First-principles data

With r2SCAN+rVV10, we obtain for tetragonal (P42/nmc) HfO2 with N on 9.38% of the anion sites and compensating vacancies on 4.69% of the O sites (stress-free, Hf32O55N6 cell) (remark: the cell is held, and may deform if free) an effective IR-active phonon frequency of 200 1/cm.
Calculations on tetragonal P42/nmc HfO$_{2}$ with Pr substituting 12.5% of the cation sites and charge-compensating vacancies on 3.12% of the O sites (no applied stress, one SQS realization with cell contents Hf$_{28}$Pr$_{4}$O$_{62}$) with r2SCAN+rVV10 (remark: the tetragonal cell is distorted, and is tetragonal only on average; the cell is held, and may deform if free) yield an effective IR-active phonon frequency of 180 1/cm.
Calculations on tetragonal (P42/nmc) ZrO2 with Ga on 12.5% of the cation sites and Nb on 12.5% of the cation sites (stress-free, one quasi-random Zr24Ga4Nb4O64 cell) with r2SCAN+rVV10 (remark: the tetragonal cell is distorted, and is tetragonal only on average; the cell is held, and may deform if free) yield an effective IR-active phonon frequency of 195 1/cm.
With r2SCAN+rVV10, we obtain for tetragonal (P42/nmc) Hf$_{0.25}$Zr$_{0.75}$O$_{2}$ doped with 6.25 at.% Ge (cation basis) (no applied stress, one SQS realization with cell contents Zr$_{23}$Hf$_{7}$Ge$_{2}$O$_{64}$) (remark: the cell is held, and may deform if free) an effective IR-active phonon frequency of 213 1/cm.
With r2SCAN+rVV10, we obtain for tetragonal (P42/nmc) Hf0.5Zr0.5O2 with S on 3.12% of the anion sites (no applied stress, one SQS realization with cell contents Hf$_{16}$Zr$_{16}$O$_{62}$S$_{2}$) (remark: the tetragonal cell is distorted, and is tetragonal only on average; the cell is held, and may deform if free) an effective IR-active phonon frequency of 193 1/cm.
With r2SCAN+rVV10, we obtain for tetragonal (P42/nmc) HfO2 with Al on 6.25% of the cation sites, compensating vacancies on 1.56% of the O sites and uncompensated vacancies on 1.56% of the O sites (stress-free, one quasi-random Hf30Al2O62 cell) (remark: the tetragonal cell is distorted, and is tetragonal only on average; the cell is held, and may deform if free) an effective IR-active phonon frequency of 259 1/cm.